With r2SCAN+rVV10, we obtain for trigonal Br2Gd2Ge [P-3m1] a theoretical least direct gap of 0.34 eV.